{"compound": "rhombohedral ordered MgSe₀.₅Te₀.₅", "space_group": "R-3m, No. 166", "method": "WC", "remark": "without LO-TO splitting", "highest phonon wavenumber at q = 0 (without LO–TO splitting) [cm-1]": 310}